Simulation summary

hybrid DFT (HSE06) predicts that the (010) surface of Cd4HgS3Se2 (R3m) (8.4 Å film) has an IP of 6.4 eV.
DFT-PBEsol gives the (100) face of Ni5Zn2As (No. 139) (9.0 Å thin film) a theoretical band-gap energy of 0.0 eV.
r2SCAN+D3(BJ) predicts that neutral Va(C) in Y2CI2 (No. 164) (45 atoms per supercell) has a mean radial shift ⟨Δr⟩ of the defect's first neighbours (negative if inward) of 0.168 angstrom and a max. displacement of host atoms of 0.181 angstrom.
hybrid DFT (HSE06) gives neutral C(i) in Cr3As (No. 223) (pure-element reservoirs, 32-atom supercell) (remark: doubtful: it includes the strain energy of another functional's geometry) a ΔEf of 3.9 eV.
hybrid DFT (HSE06) predicts that the (001) face of Fe5Co6Si (No. 71) (5.9 Å thin film) has a theoretical band-gap energy of 0.0 eV.
WC gives Sc4HfN5 (Immm) a density of states within about 0.4 eV of the Fermi energy of 0.142 states/eV per atom.
PET-OMat-S (machine-learned potential) gives Li(Ga) (4-fold site) in Sr2Pt4Ga3Bi (No. 21) (substitution level 1/9) a substitution energy E_sub of -0.5 eV.
HISS predicts that HgPtCl6 (No. 12) has a theoretical band-gap energy of 3.2 eV.
hybrid DFT (HSE06) predicts that the (10-10) surface of RuB (P63/mmc) (9.8 Å film) (remark: doubtful: it includes the strain energy of another functional's geometry) has a surface formation energy of 2.4 J/m².
r2SCAN+D3(BJ)+SOC gives Cd4Hg4S5Te3 (No. 6) a theoretical occupied-unoccupied gap of 0.000 eV.
DFT-PBEsol gives the (110) face of Sc5CoAg4 (No. 123) (4.6 Å thin film) an E_vac − EF of 3.5 eV.
DFT (r2SCAN) gives Re substituting for Tc in Ag2TcI6 (R-3) (1 in 4) a density of states within about 0.4 eV of the Fermi energy of 0.244 states/eV per atom, a spin polarization around the Fermi energy of -18.82 % and a largest local magnetic moment (spin contribution) of 2.391 μB.
MACE-MPA-0 (machine-learned potential) predicts that Y4In3GaAl8 (No. 139) has a speed of sound (shear waves, polycrystal) of 3.002 km/s and an elastic Debye temperature θD of 359.4 K.
MACE-MPA-0 (machine-learned potential) gives Ta2TiNb3Mo10 (No. 38) a ΔEf of -0.1 eV atom⁻¹.
r2SCAN+rVV10 predicts that a sheet of Tl2HfSe3 (P21/m) (2 layers) has a mean NN distance of 2.777 angstrom, a thickness between the outermost atoms of 20.84 angstrom and an avg. interlayer spacing of 10.55 angstrom.
PBEsol+DMFT predicts that Ni2ZrSnO6 (No. 146) (remark: not the ground state) has a maximum dynamically screened moment of a d shell in the paramagnetic state of 1.882 μB and a largest instantaneous d-electron local moment of 1.918 μB.